* chlorine interstitial in low-density a-InGaZnO4 with a density of 4.75 g cm⁻³, per-site values, averaged: HISS + transition-state theory with r2SCAN prefactors (remark: a learned potential made the glass; not checked against measurements; a lower hop is often missed; one hop doesn't show how mobile it is) log₁₀ of the minimum-barrier Cl site-to-site hop rate (per s), charge -1, at 100 °C 0.3, log₁₀ of the minimum-barrier Cl site-to-site hop rate (per s), charge -1, at 250 °C 3.7, log₁₀ of the minimum-barrier Cl site-to-site hop rate (per s), charge -1, at 400 °C 5.6